DFT results

* nitrogen incorporated in place of oxygen in an amorphous In-Ga-O network (In-to-Ga ratio of 1 to 2), O site, d(O–Ga) = 1.88, 1.94, 2.03, 2.07 Å in the pristine structure: HSE06 (relaxed in HSE06) (remark: a learned potential made the glass; not checked against measurements, and a related check on crystals missed; the RPA puts such levels lower in energy; one site in one model) transition level below conduction band (+1/-1) 1.06 eV
* fluorine substituting for oxygen in amorphous indium gallium zinc oxide (In:Ga:Zn = 3:2:1), O site with bonds of 1.91 Å to Ga, 2.17 and 2.21 Å to In and 2.24 Å to Zn before substitution: r2SCAN meta-GGA (remark: a learned potential made the glass; not checked against measurements; one site in one model; in a larger cell the conduction band may take its electrons) transition level below conduction band (+1/-1) -1.19 eV
* interstitial O in a non-crystalline In-Ga-Zn mixed oxide (In:Ga:Zn = 2:3:1 by moles of metal), at a site where it rests at charge 0 as a peroxide ion, with O bonded to Ga at 1.95 Å, In at 2.11 Å, and O bonded to Ga at 2.09 Å, In at 2.17 Å, In at 2.27 Å: HSE06 hybrid DFT (remark: a learned potential made the glass; not checked against measurements, and a related check on crystals missed; the RPA puts such levels lower in energy; one site in one model) transition level below conduction band (0/-2) 1.17 eV
* single N-for-O substitution in a low-density model of amorphous InGaZnO₄ at 4.75 g/cm³, O site, originally CN = 3 with r(O–In) = 2.11, 2.14, 2.26 Å: HISS (remark: a learned potential made the glass; not checked against measurements, and a related check on crystals missed; one site in one model) transition level below conduction band (+1/-1) 1.13 eV, transition level above valence band (+1/-1) 2.51 eV